* wurtzite GaN (P63mc, no. 186), iron substituting for gallium adjacent to tin substituting for gallium, charge +1, spin 5/2, about Cs symmetry, nucleus: Ga with 4 N at 1.92 to 1.97 Å, 3.23 Å from the atom with the most spin, mean of 2 alike: PBEsol on HSE06 geometries (remark: the sign means little, as η is near 1) ⁶⁹Ga quadrupolar coupling constant CQ 8.98 MHz